Calculated properties

formula; case; theory; remark; result
near-interface O vacancy in a-Al2O3/β-Ga2O3(-201); 3.3 Å into the β-Ga2O3 from interface 1, total charge +1, reaction: H in the O vacancy → the vacancy + H on a nearby anion; r2SCAN + harmonic transition-state theory; "one path at one site in one model; the products have a lower arrangement; only H's modes are counted; no tunnelling; not checked against measurements"; "kinetic isotope effect on the reverse rate, hydrogen over deuterium (at 125 °C) 4.8; kinetic isotope effect on the reverse rate, hydrogen over deuterium (at 400 °C) 2.6"
amorphous In-Ga-Zn oxide (In:Ga:Zn = 5:1:6); "O atom (bonded to 2 In and 2 Zn; 2.45 Å from the defect) at an O vacancy holding one H (charge -1; as H on metal; the missing O was bonded to 2 In and 2 Zn; nearest metals Zn at 2.0 Å, Zn at 2.1 Å, In at 2.1 Å, In at 2.3 Å and In at 3.7 Å)"; DFT-r2SCAN; "such values missed their lab check; a learned potential made the glass; metals trap two of the electrons, and in HSE06 such forms are almost never as stable as charge +1; includes a lasting rearrangement of the glass"; "quadrupole coupling C_Q of ¹⁷O -3.36 MHz; field-gradient asymmetry η 0.52"
the reaction Mo(HN(CH3)2)N* → MoN* + HN(CH3)2* on Mo/N-terminated β-Mo2N(001); -; rev-vdW-DF2; "this method puts whole depositions too far uphill; the program warned about an electronic state"; reaction energy (each species adsorbed separately) 0.29 eV
gaseous MoOI2; name: diiodooxomolybdenum; CCSD(T)//ωB97X-D3(BJ); "not checked against measurements; spin-contaminated"; vertical ionization energy 8.53 eV
gaseous AlH(NEtMe); name: (ethylmethylamido)hydridoaluminium; binary-encounter-Bethe (BEB) theory on Hartree-Fock orbitals with an ωB97M-V threshold; not checked against measurements; "peak total electron-impact ionization cross section 14.0 Å²; electron energy at the peak of the ionization cross section 68 eV"
amorphous oxide with a metal composition of In:Ga:Zn = 2:2:1; "In atom (bonded to 5 O; 2.75 Å from the defect) at interstitial H (charge +1; as a hydroxyl; nearest metals Ga at 2.3 Å, Ga at 2.4 Å, Ga at 2.6 Å, Zn at 2.7 Å and In at 2.7 Å)"; HSE06 on r2SCAN geometries; "such values missed their lab check, which had only other elements; a learned potential made the glass; the sign means little, as η is near 1"; quadrupole coupling C_Q of ¹¹⁵In -121 MHz
alpha-aluminum oxide; Pd_{Al} defect, in its lowest form at each charge; DFT-r2SCAN; not checked against measurements; "relaxation volume (charge +1, Fermi level at the valence band top) 5.8 Å³; relaxation volume (charge +1, Fermi level at the conduction band bottom) 13.7 Å³; slope of the formation energy with tensile biaxial strain in the (001) plane (charge +1, Fermi level at the valence band top) -67 meV/%; slope of the formation energy with tensile strain under uniaxial stress along [100] (charge +1, Fermi level at the valence band top) -24 meV/%"
a-In-Ga-O (cation ratio In:Ga = 3:1); "Ga atom (bonded to 4 O; 2.86 Å from the defect) at an O vacancy (charge +2; the missing O was bonded to 2 In and 1 Ga; nearest metals In at 2.5 Å, In at 2.6 Å, Ga at 2.9 Å, Ga at 3.1 Å and In at 3.5 Å)"; DFT-r2SCAN; "not checked against measurements; a learned potential made the glass; without the cell's charged background, about 0.2 eV higher per unit of positive charge; with the core hole its sign may differ"; "initial-state Ga 1s binding-energy shift (relative to its element's mean in the defect-free film) 0.07 eV; initial-state Ga 1s binding-energy shift (relative to the same atom without the defect) 0.04 eV"
H2* dissociation to 2 H* on Rh(111) pre-covered with 11.9 O atoms/nm²; 1.01 nm² cell; r2SCAN+rVV10//rev-vdW-DF2; "not checked against measurements; the slab's lower magnetic state isn't used"; reaction energy (each species adsorbed separately) -0.19 eV
freestanding HfO2 membrane with (112) faces and 8 cation layers, derived from the tetragonal P42/nmc polymorph; indexed on a 3.6 × 3.6 × 5.2 Å cell, bare; r2SCAN+rVV10; "not checked against measurements; it may have no barrier to the lower form; only metastable"; "mean cation Bader charge in cation layer 7 (counted from the face with the higher vacuum level) 2.66 e; mean cation Bader charge in cation layer 8 (counted from the face with the higher vacuum level) 2.59 e"
loss of F⁻ from SiF2(NH2) on gas-phase electron attachment to leave neutral SiF(NH2); -; PBE0-D3(BJ)//ωB97X-D3(BJ); not checked against measurements; thermochemical threshold energy at 0 K 1.32 eV
H2O2 on the bare CoSi2(111) surface, terminated by a complete Si-Co-Si trilayer; coverage 0.91 per nm², intact; r2SCAN+rVV10; at best metastable, as a reacted form is lower in r2SCAN+rVV10; "deformation energy of the surface 0.36 eV; deformation energy of the adsorbate 0.03 eV; interaction energy of the deformed adsorbate and surface -0.73 eV; nonlocal dispersion term of the adsorption energy -0.18 eV; zero-point energy change on adsorption 0.03 eV; highest harmonic wavenumber of the adsorbate 3636 cm-1"
ZrO2 (polar orthorhombic, No. 29) doped with Y and Mo on 12.5% and 6.25% of the cation sites respectively; stress-free, one quasi-random Zr26Y4Mo2O64 cell; DFT (LDA); -; "mean static permittivity (at fixed strain) 26.1; static permittivity along the long axis a (at fixed strain) 21.7; static permittivity along b (at fixed strain) 28.7; static permittivity along the polar axis c (at fixed strain) 28.1"
MgCp2 adsorbed on Si(110), with one H on each top Si atom; coverage 0.80 per nm², intact; r2SCAN+rVV10; not checked against measurements; adsorption energy (negative if bound) -0.40 eV
gas-phase reaction SnH2 → Sn + H2; -; ωB97M(2)//ωB97M-V; "not checked against measurements; the products need a change of spin"; activation enthalpy at 298 K (one step) 133.6 kJ/mol
gas-phase dissociation IrMeCl⁻ (rearranged) → IrMe + Cl⁻; -; ωB97M-V//ωB97X-D3(BJ); "not checked against measurements; unsure, as CCSD(T) disagrees; includes a large, rough spin-orbit shift; a ground state's spin is unsure"; dissociation energy at 0 K 2.01 eV
gas-phase reaction SnMe(NMe2)3 + H2O → Sn(NMe2)3(OH) + CH4; -; r2SCAN-D4//PBE0-D3(BJ); "not checked against measurements; the barrier from the reactants' complex may be much higher"; activation enthalpy at 298 K (one step, from separated reactants) 105.6 kJ/mol
amorphous oxide with a metal composition of In:Ga:Zn = 3:2:1; "Zn atom (bonded to 4 O and 1 H; to 5 O without the defect; 1.93 Å from the defect) at an O vacancy holding one H (charge +1; as H on metal; the missing O was bonded to 2 In and 1 Zn; nearest metals In at 1.9 Å, Zn at 2.3 Å, In at 2.6 Å, Ga at 2.9 Å and Ga at 3.3 Å)"; HSE06 on r2SCAN geometries; "such values missed their lab check; a learned potential made the glass; includes a lasting rearrangement of the glass"; quadrupole coupling C_Q of ⁶⁷Zn 24.0 MHz
an isolated pair of neutral Al and Cd atoms; lowest electronic state found, the interaction energy over the bare nuclei's repulsion; scalar-relativistic r2SCAN; not checked against measurements; "screening function (1.8 Å apart) 0.000851; screening function (2 Å apart) 0.000376; screening function (2.2 Å apart) 0.000101; screening function (2.4 Å apart) -4.79e-05; screening function (2.6 Å apart) -0.000118"
gas-phase dissociation Se(vinyl)2⁺ → Se(vinyl)⁺ (rearranged) + C2H3; -; ωB97M-V//ωB97X-D3(BJ); "not checked against measurements; a ground state's spin is unsure"; dissociation energy at 0 K 3.67 eV
O-vacancy defect in a-In-Ga-Zn-O of metal composition In:Ga:Zn = 4:1:1 (atomic); mean over O sites bonded to 1 In + 1 Ga + 2 Zn; DFT-r2SCAN; "a learned potential made the glass; not checked against measurements"; energy relative to the average O site (charge +2) 0.17 eV
L12 TiPd3; r2SCAN structure; DFT-HSE06; -; "ballistic conductance per area (across the (001) plane) 0.234 ×10¹⁵ S/m²; ballistic conductance per area (across the (110) plane) 0.238 ×10¹⁵ S/m²; ballistic conductance per area (across the (111) plane) 0.237 ×10¹⁵ S/m²"
underdense amorphous InGaZnO4 of density 5.53 g/cm³; random atom, defect-free; r2SCAN ΔSCF; "not checked against measurements; a learned potential made the glass"; "core-level Zn 2p binding-energy shift (relative to its element's mean in the defect-free film, mean over the 13 sites where it's bonded to 4 O) 0.01 eV; core-level Zn 2p binding-energy shift (relative to its element's mean in the defect-free film, mean over the 3 sites where it's bonded to 5 O) -0.02 eV"
α-cristobalite SiO2 (101) with silanol number α_OH = 4.9 nm⁻² (single silanols); "O atom (in BCl3HHfO2; bonded to H, B and Hf) of the adsorbed product of the step B-O-H* + HfCl4 → B-O-HfCl3* + HCl (earlier: BCl3 binds at O-H and loses Cl as HCl, then H2O replaces the grafted group's Cl with OH, releasing HCl (twice)), coverage 0.61 per nm²"; PBEsol ΔSCF on r2SCAN+rVV10 geometries; "its lab check passed, but had no case like this; the product may have lower forms"; "core-level O 1s binding energy (from the vacuum level of the adsorbate-free surface, calibrated to one measured line) 539.41 eV; core-level O 1s binding-energy shift (relative to the substrate's own line) 1.46 eV"